surface-fluorinated monoclinic HfO2(001) bearing 7.6 bridging fluorine atoms per square nanometer, N atom (bonded to H and 2 Si) of intact adsorbed SiMe3(NHSiMe3), at a coverage of 0.95/nm² / r²SCAN on r²SCAN+rVV10 geometries (remark: one of several forms of this termination; the surface is metastable, as it has a lower form) / Bader charge on N in the ground state: -1.98 e / N Bader charge (core-hole state, incl. hole charge): -1.54 e / change in adsorbate Bader electron population from the ground state to the core-hole state (overestimates electron transfer): 0.09
gaseous CoCl2(tmeda), name: dichloro(tetramethylethylenediamine)cobalt / G0W0@ωB97X-D3(BJ)//ωB97X-D3(BJ) (remark: not checked against measurements) / binding energy of occupied level 1, counted from the highest, with levels of like energy grouped: 8.6 eV / binding energy of occupied level 2, counted from the highest, with levels of like energy grouped: 9.1 eV / binding energy of occupied level 3, counted from the highest, with levels of like energy grouped: 9.2 eV / binding energy of occupied level 4, counted from the highest, with levels of like energy grouped: 9.4 eV / binding energy of occupied level 5, counted from the highest, with levels of like energy grouped: 9.5 eV / binding energy of occupied level 6, counted from the highest, with levels of like energy grouped: 9.9 eV
bare θ-TaN(0001), ending in Ta, Mo atom (in ClMo; bonded to Cl, and to 3 Ta of the surface) of reacted MoO2Cl2 (split into ClMo (on Ta), 2 × O (on Ta) and Cl (on Ta)), at a coverage of 1.12/nm² / PBEsol ΔSCF on r²SCAN+rVV10 geometries (remark: not checked against measurements; the surface is metastable, as it has a lower form; other products may be lower; less sure for a transition metal in a compound) / Mo 3d5/2 CLS (reference: Mo bonded to 2 O and 2 Cl in MoO2Cl2 gas, adsorbate-free surface WF added): -6.96 eV
Co_6 cluster on α-cristobalite SiO2(101) (4.9 NH2/nm²), most stable configuration found, no reaction with the surface / rev-vdW-DF2 (remark: the same calculation in r2SCAN+rVV10 missed its lab check; may include a change of the surface itself; a cluster changed between flat and heaped in this method; the surface is metastable, as it has a lower form; the flat form isn't level) / energy gain per atom on clustering of isolated adatoms (positive if clustering is favourable): 1.25 eV / detachment energy of one atom to an isolated adatom: 2.53 eV / formation energy per atom with respect to bulk metal: 2.09 eV / cluster binding energy per atom with respect to atoms in vacuum (> 0 if bound): 3.08 eV / reaction energy for dissociation into adsorbed fragments of 3 and 3 atoms: 3.88 eV